Calculated properties

[HSE06+D3] monoclinic AsS in C2/c, under an applied pressure of 6 GPa: longest S bond length in the first coordination shell = 2.224 Å, volumetric change = -25.22 %